Q: What does DFT (PBEsol) give for IrV5 in Cmmm (under biaxial strain of +1.5% in the (100) plane)?
A: The density of states within about 0.2 eV of the Fermi level is 0.836 states/eV per atom, the energy relative to the unstrained cell is 5.658 meV/atom and the mean in-plane stress, positive in tension is 4.521 GPa.

Q: What does DFT (PBEsol) give for NbLa2MgO6 in R-3?
A: The density of states within about 0.2 eV of the Fermi level is 0.481 states/eV per atom.

Task: estimate the HSE06 hybrid DFT result for Pd2Ni2Pt4Li in Imm2.
Answer: density of states within about 0.2 eV of the Fermi level 0.363 states/eV per atom, spin polarisation near the Fermi level -7.36 % and largest spin moment on one atom 1.461 μB

Task: estimate the vdW-DF-cx result for ordered TiSi0.5Ge0.5 in Pmmm (+3% shear deformation between [001] and [100]).
Answer: density of states within about 0.2 eV of the Fermi level 0.595 states/eV per atom, mean Fermi velocity 3.631 10⁵ m/s, energy relative to the unstrained cell 2.618 meV/atom and shear stress 1.832 GPa

Q: What does LAK give for Pd6IrPt in P4/mmm?
A: The density of states within about 0.2 eV of the Fermi level is 1.566 states/eV per atom.

Q: What does M06-SX give for Al4Ru5W in P4/mmm (at 5 gigapascals)?
A: The density of states within about 0.2 eV of the Fermi level is 0.316 states/eV per atom.

Task: estimate the r²SCAN+SOC result for BaSrCrSnO6 in F-43m.
Answer: density of states within about 0.2 eV of the Fermi level 0.490 states/eV per atom, largest spin moment on one atom 2.115 μB and largest orbital moment on one atom, in size 0.044 μB

Task: estimate the DFT-LDA result for CuAuPd6 in P4/mmm (+1.2% [001] uniaxial strain) (remark: doubtful).
Answer: density of states within about 0.2 eV of the Fermi level 1.061 states/eV per atom